DFT results

According to LAK on r2SCAN geometries, a Ga atom (bonded to 4 O; 3.11 Å from the defect) at interstitial H (charge -1; as H on metal; nearest metals Ga at 1.6 Å, Zn at 1.8 Å, Zn at 2.9 Å, Ga at 3.1 Å and Zn at 3.5 Å) in amorphous InGaZnO4 (remark: such values missed their lab check; a learned potential made the glass; usually not the lowest form at this charge; includes a lasting rearrangement of the glass) has a ⁷¹Ga quadrupolar coupling constant C_Q of 27.0 MHz.
At the HSE06 on r2SCAN geometries level, a Ga atom (neighbours O at 1.81, 1.85 and 1.86 Å; H at 1.58 Å; nearest metal Ga at 2.98 Å; 1.58 Å from the defect) at an O vacancy holding one H (charge -1; as H on metal; the missing O was bonded to 2 In and 1 Ga; nearest metals Ga at 1.7 Å, In at 2.3 Å, In at 2.4 Å, Ga at 3.1 Å and In at 3.2 Å) in a-InGaO (In:Ga = 1:1) (remark: such values missed their lab check; a learned potential made the glass; metals trap two of the electrons, and in HSE06 such forms are almost never as stable as charge +1) shows a ⁷¹Ga quadrupolar coupling constant C_Q of -9.2 MHz and an electric field gradient asymmetry parameter of 0.42.
At the HSE06 on r2SCAN geometries level, a Ga atom (bonded to 4 O; 3.85 Å from the defect) at interstitial H (charge +1; as a hydroxyl; nearest metals Ga at 2.5 Å, In at 2.7 Å, In at 3.0 Å, In at 3.3 Å and Zn at 3.5 Å) in amorphous In-Ga-Zn oxide (In:Ga:Zn = 2:1:1) (remark: such values missed their lab check; a learned potential made the glass) shows a ⁷¹Ga quadrupolar coupling constant C_Q of 21.0 MHz.
According to HSE06 on r2SCAN geometries, a Ga atom (bonded to 5 O; 2.41 Å from the defect) at an O vacancy (charge 0; the missing O was bonded to 3 Ga; nearest metals Ga at 1.3 Å, Ga at 1.7 Å, Ga at 2.4 Å, Ga at 3.3 Å and Ga at 3.7 Å) in amorphous-phase Ga2O3 (remark: such values missed their lab check; a learned potential made the glass) has a ⁷¹Ga quadrupolar coupling constant C_Q of 11.6 MHz.